Simulation summary

At the r²SCAN+U level, NiPtF$_{6}$ (space group R$\bar{3}$) shows a density of 6.38 g/cm³ and an energy above competing phases of -80 meV/atom. When NiPtF6 (R-3) is measured, the density is 6.35 g/cm³ (LiSbF6 type, powder). At the DFT (r2SCAN) level, TiCoBi (space group F$\bar{4}$3m) shows a density of 9.77 g/cm³, an energy above competing phases of 1 meV/atom and a cohesive energy of 4.17 eV/atom. According to DFT (r2SCAN), LaPdPt$_{3}$B (space group P6/mmm) has a density of 13.94 g/cm³, a cohesive energy of 6.08 eV/atom and a states at Fermi level of 0.319 per eV per atom. At the DFT (r2SCAN) level, eitelite Na$_{2}$Mg(CO$_{3}$)$_{2}$ shows a density of 2.77 g/cm³, an energy above competing phases of -9 meV/atom and a cohesive energy of 5.32 eV/atom. Measurements on it find a density of 2.729 g/cm³ (288 K). According to r²SCAN+rVV10, Hg$_{3}$BeTe$_{4}$ (space group P$\bar{4}$3m) has a density of 7.46 g/cm³, an energy above competing phases of 28 meV/atom and a cohesive energy of 2.22 eV/atom. According to DFT (r2SCAN), LaAgZnAs$_{2}$ (space group P2/m) has a density of 6.76 g/cm³, an energy above competing phases of 1 meV/atom and a cohesive energy of 3.63 eV/atom. According to r²SCAN+rVV10, La$_{2}$SnTe (space group C2/c) has a density of 6.24 g/cm³, an energy above competing phases of 11 meV/atom, a cohesive energy of 5.04 eV/atom and a states at Fermi level of 0.17 per eV per atom. According to DFT (r2SCAN), MnPdGe (space group P-62m) has a density of 8.38 g/cm³, an energy above competing phases of -26 meV/atom, a cohesive energy of 4.14 eV/atom and a states at Fermi level of 0.41 per eV per atom. According to DFT (r2SCAN), MnFe$_{5}$ (space group Amm2) has a density of 7.34 g/cm³, an energy above competing phases of 150 meV/atom, a cohesive energy of 4.28 eV/atom and a states at Fermi level of 0.71 per eV per atom. At the DFT (r2SCAN) level, La4O4Se3 (space group Amm2) shows a density of 6.10 g/cm³, an energy above competing phases of -37 meV/atom and a cohesive energy of 6.28 eV/atom. Experimentally, La4O4Se3 (Amm2) has a density of 6.18 g/cm³ (X-ray density). At the r²SCAN+rVV10 level, Ba$_{3}$P$_{14}$ (space group P2$_{1}$/c) shows a density of 3.30 g/cm³, an energy above competing phases of -7 meV/atom and a cohesive energy of 3.94 eV/atom. At the r²SCAN+U level, Cs$_{2}$Cu$_{3}$NiF$_{10}$ (space group P$\bar{1}$) shows a density of 4.78 g/cm³ and an energy above competing phases of 0 meV/atom. According to DFT (r2SCAN), MnFe$_{3}$Al$_{4}$ (space group P4/mmm) has a density of 5.26 g/cm³, an energy above competing phases of 6 meV/atom, a cohesive energy of 4.21 eV/atom and a states at Fermi level of 0.40 per eV per atom. According to DFT (r2SCAN), Ti2Ge (space group I4/mcm) has a density of 5.77 g/cm³, an energy above competing phases of 60 meV/atom, a cohesive energy of 5.03 eV/atom and a states at Fermi level of 0.43 per eV per atom. According to DFT (r2SCAN), Zr$_{7}$Ir$_{3}$ (space group P6$_{3}$mc) has a density of 9.52 g/cm³, an energy above competing phases of 28 meV/atom, a cohesive energy of 6.78 eV/atom and a states at Fermi level of 0.85 per eV per atom. At the DFT (r2SCAN) level, SmPtGe$_{2}$ (space group Immm) shows a density of 10.29 g/cm³, an energy above competing phases of -25 meV/atom and a states at Fermi level of 0.28 per eV per atom.